Computed values

[r2SCAN+rVV10] BiRuTaO7 (bismuth ruthenium tantalum oxide) (P2_1): largest site-resolved magnetic moment = 1.38 Bohr magnetons, μ_0M_s = 0.00 T, lowest energy among non-FM spin configurations, referenced to FM = -70 meV per magnetic atom